First-principles data

[PBEsol] MoCo7 (#187): total magnetic moment per atom = 0.84 μB/atom
[rVV10] C8H32B6CrO2 (P21/c), at 6 GPa (remark: not the ground state; doubtful: a reported test of magnetic order or of stability may not show what is said of it): total magnetic moment per atom = 0.04 μB/atom
[HSE06] Ag4MnNiGe2S8 (#38): total magnetic moment per atom = 0.44 μB/atom
[LDA+U] Sr2CoN2O8 (#12): total magnetic moment per atom = 0.23 μB/atom
[WC] Ti3PtAu2 (#123): total magnetic moment per atom = 0.13 μB/atom
[PBEsol] V2Pt2S6TeSe (#8), in the unit cell of Nb2Pt2S6TeSe: total magnetic moment per atom = 0.17 μB/atom
[r²SCAN] Ca2MgCo2 (#71), in the unit cell of Ca2MgRh2: total magnetic moment per atom = 0.52 μB/atom
[PBEsol] Co3Ni (I4/mmm), +2% uniaxial strain along [110]: total magnetic moment per atom = 1.40 μB/atom